Calculated properties

1. hexagonal W2CO2 (space group P63/mmc), compare: mixture: PBEsol DFT energy gap at the PBEsol level 0.00 eV